First-principles data

Calculations on clinopyroxene ZnSiO3 [C2/c] with r²SCAN yield a bulk-to-shear modulus ratio of 1.67, a speed of longitudinal sound waves of 6.07 km/s, a transverse elastic wave velocity vt of 3.50 km/s, a Debye velocity of 3.89 km/s, a Debye temperature of 519 K and a minimum phonon thermal conductivity of 1.5 W m-1 K-1.
Calculations on C6H14AgClN2O4 [P21/m] with r²SCAN+rVV10 yield a bulk-to-shear modulus ratio of 2.46, a speed of longitudinal sound waves of 3.44 km/s, a transverse elastic wave velocity vt of 1.77 km/s, a Debye velocity of 1.98 km/s, a Debye temperature of 288 K and a minimum phonon thermal conductivity of 0.93 W m-1 K-1.
With r²SCAN, we obtain for Mg4CrRh5 [P4/mmm] (remark: metallic, and in good metals electrons carry most of the heat) a bulk-to-shear modulus ratio of 1.99, a speed of longitudinal sound waves of 5.51 km/s, a transverse elastic wave velocity vt of 3.02 km/s, a Debye velocity of 3.37 km/s, a Debye temperature of 411 K and a minimum phonon thermal conductivity of 1.1 W m-1 K-1.
With r²SCAN, we obtain for Y3AuAl3 [C2/m] (remark: metallic, and in good metals electrons carry most of the heat) a bulk-to-shear modulus ratio of 1.78, a speed of longitudinal sound waves of 4.96 km/s, a transverse elastic wave velocity vt of 2.81 km/s, a Debye velocity of 3.12 km/s, a Debye temperature of 325 K and a minimum phonon thermal conductivity of 0.72 W m-1 K-1.
Calculations on hexagonal Ba2Mg6Al3 [No. 189] with r²SCAN (remark: metallic, and in good metals electrons carry most of the heat) yield a bulk-to-shear modulus ratio of 1.97, a speed of longitudinal sound waves of 4.56 km/s, a transverse elastic wave velocity vt of 2.51 km/s, a Debye velocity of 2.79 km/s, a Debye temperature of 271 K and a minimum phonon thermal conductivity of 0.56 W m-1 K-1.
Calculations on BaGeS3 [P21/c] with r²SCAN+rVV10 yield a bulk-to-shear modulus ratio of 2.19, a speed of longitudinal sound waves of 3.60 km/s, a transverse elastic wave velocity vt of 1.92 km/s, a Debye velocity of 2.14 km/s, a Debye temperature of 214 K and a minimum phonon thermal conductivity of 0.47 W m-1 K-1.
Calculations on tetragonal Ti2Fe2IrPtGa2 [No. 115] with r²SCAN (remark: metallic, and in good metals electrons carry most of the heat) yield a bulk-to-shear modulus ratio of 2.15, a speed of longitudinal sound waves of 5.12 km/s, a transverse elastic wave velocity vt of 2.74 km/s, a Debye velocity of 3.06 km/s, a Debye temperature of 381 K and a minimum phonon thermal conductivity of 1.0 W m-1 K-1.
Calculations on tetragonal VFe2Pt [No. 123] with r²SCAN (remark: metallic, and in good metals electrons carry most of the heat) yield a bulk-to-shear modulus ratio of 1.89, a speed of longitudinal sound waves of 5.23 km/s, a transverse elastic wave velocity vt of 2.91 km/s, a Debye velocity of 3.24 km/s, a Debye temperature of 409 K and a minimum phonon thermal conductivity of 1.1 W m-1 K-1.
With r²SCAN, we obtain for Sc3NiZn [Cmcm] (remark: metallic, and in good metals electrons carry most of the heat) a bulk-to-shear modulus ratio of 2.00, a speed of longitudinal sound waves of 5.44 km/s, a transverse elastic wave velocity vt of 2.98 km/s, a Debye velocity of 3.32 km/s, a Debye temperature of 373 K and a minimum phonon thermal conductivity of 0.90 W m-1 K-1.
With r²SCAN+U, we obtain for GaHfMoO6 [P42nm] a bulk-to-shear modulus ratio of 2.15, a speed of longitudinal sound waves of 7.18 km/s, a transverse elastic wave velocity vt of 3.84 km/s, a Debye velocity of 4.29 km/s, a Debye temperature of 571 K and a minimum phonon thermal conductivity of 1.6 W m-1 K-1.
With r²SCAN+U, we obtain for triclinic Bi2ZnCrO6 [No. 1] a bulk-to-shear modulus ratio of 2.31, a speed of longitudinal sound waves of 3.94 km/s, a transverse elastic wave velocity vt of 2.07 km/s, a Debye velocity of 2.31 km/s, a Debye temperature of 295 K and a minimum phonon thermal conductivity of 0.82 W m-1 K-1.
Calculations on monoclinic N2TeSe2 [No. 12] with r²SCAN+rVV10 yield a bulk-to-shear modulus ratio of 1.80, a speed of longitudinal sound waves of 2.48 km/s, a transverse elastic wave velocity vt of 1.40 km/s, a Debye velocity of 1.56 km/s, a Debye temperature of 157 K and a minimum phonon thermal conductivity of 0.34 W m-1 K-1.